1. InGaZnO4 (amorphous, low density, 4.75 g/cm³), O atom (bonded to 2 In and 1 Ga; 3.40 Å from the defect) at an O vacancy (charge 0; the missing O was bonded to 3 In; nearest metals In at 1.7 Å, In at 1.9 Å, In at 2.0 Å, Zn at 3.1 Å and Zn at 3.4 Å): LAK on r2SCAN geometries (remark: such values missed their lab check; a learned potential made the glass) quadrupole coupling C_Q of ¹⁷O 3.02 MHz